DFT results

Q: What does r²SCAN give for Ru2BeO [P3m1]?
A: The formation energy is -1.34 eV per atom.